At the HSE level, Pd<sub>Hf</sub> in baddeleyite-type hafnium(IV) oxide (charge +2, spin 1, about C1 symmetry, nucleus: O with 3 Hf at 2.06 to 2.12 Å, 4.68 Å from the atom with the most spin) shows an isotropic part of the ¹⁷O hyperfine tensor of -6.55 MHz, an anisotropic part b of the ¹⁷O hyperfine interaction (A∥ = a<sub>iso</sub> + 2b) of -7.79 MHz, an oxygen-17 quadrupole coupling constant (QCC) of -0.77 MHz, a η of 0.88, a ∫(ρ↑ − ρ↓) dV over the atom's Voronoi cell of 0.091 electrons and a site-projected net spin of s character (PAW sphere) of 0.002 electrons.

At the PBEsol on HSE06 geometries level, a nearest-neighbor S<sub>O</sub>–Zr<sub>Si</sub> pair in alpha-quartz silicon(IV) oxide (P3<sub>2</sub>21) (charge -1, spin 1/2, about C1 symmetry, nucleus: Zr with 3 O at 1.97 to 2.00 Å and 1 S at 2.47 Å, part of the defect and with the most spin) (remark: not checked against measurements) shows a ⁹¹Zr quadrupole coupling constant C<sub>Q</sub> of -46.8 MHz.